Calculated properties

| crystal | symmetry | case | functional | remark | defect formation energy [eV] |
|---|---|---|---|---|---|
| Ni6ZnGa8 | #148 | neutral native Ga interstitial (Ga(i)), 30-atom cell, from the pure elements | DFT-PBEsol | - | 0.45 |
| C3N | #65 | neutral antisite C on the N sublattice (C(N)), 32-atom cell, C-rich | rVV10 | doubtful | 2.72 |
| CaLaPd5As2 | #123 | neutral antisite As on the Pd sublattice (As(Pd)) (12-fold site), 36-atom cell, from the pure elements | DFT-PBEsol | - | 1.00 |
| Cu8In3Sn | #8 | neutral missing Cu atom (v(Cu)) (site 1 of 4), 36-atom cell, from the pure elements | DFT-PBEsol | - | 0.86 |
| CdHgS2 | I-42d | neutral S vacancy, 32-atom cell, from the pure elements | hybrid DFT (HSE06) | doubtful: it includes the strain energy of another functional's geometry | 1.89 |
| Sc4PSe2S | #10 | neutral antisite Se on the P sublattice (Se(P)), 32-atom cell, from the pure elements | DFT-PBEsol | - | 0.18 |
| Cd7S4Se2Te | #160 | neutral antisite S on the Se sublattice (S(Se)) (site 2 of 2), 42-atom cell, from the pure elements | SevenNet-0 (machine-learned potential) | - | -0.02 |
| BaCa2Zn2Ga2 | #166 | neutral O interstitial (O(i)), 28-atom cell, from the pure elements | MACE-MPA-0 (machine-learned potential) | - | -5.02 |